Computed values

[PBE] HfSnSi₂O₈ (I4̄m2, tetragonal), +3% shear deformation between [100] and [001]: lowest zone-center optical phonon frequency (negative if imaginary) = 135.2 1/cm, average electronic part of the relative permittivity = 3.981, static refractive index n(0) averaged over directions = 1.995
[SevenNet-0 (machine-learned potential)] La₂PtPdBi₂ (R3m, rhombohedral): lowest zone-center optical phonon frequency (negative if imaginary) = 46.51 1/cm
[SevenNet-0 (machine-learned potential)] ScSn₂BiO₆ (Amm2, orthorhombic): lowest zone-center optical phonon frequency (negative if imaginary) = -99.95 1/cm
[rVV10] InBN₂ (P6̄m2, hexagonal): lowest zone-center optical phonon frequency (negative if imaginary) = -280.3 1/cm
[PBE+D3(BJ)] rhombohedral Sb₂Se₃ (R3̄m, rhombohedral): lowest zone-center optical phonon frequency (negative if imaginary) = 54.61 1/cm
[MACE-MPA-0 (machine-learned potential)] zinc-blende CdTe (F-43m), +1.6% uniaxial strain along [001]: lowest zone-center optical phonon frequency (negative if imaginary) = 122.1 1/cm
[PET-MAD-S 1.6 (machine-learned potential)] Nb2GeSn (P-6m2): lowest zone-center optical phonon frequency (negative if imaginary) = 117.1 1/cm
[rev-vdW-DF2] CdCl2-type CoCl₂, -0.75% biaxial strain parallel to (0001): lowest zone-center optical phonon frequency (negative if imaginary) = 159.6 1/cm